Computed values

When CsHgScSe₃ in Cmcm is calculated with HSE, the computed Eg (direct) is 2.28 eV.